compound & space group & case & functional & mean distance from Cu to its 12 nearest neighbours [Å] & mean distance from Pd to its 12 nearest neighbours [Å] \\
\hline
MoNi$_3$Cu$_2$Pd$_2$ & Pm & 2:2 superlattice & r2SCAN meta-GGA & 2.570 & 2.641 \\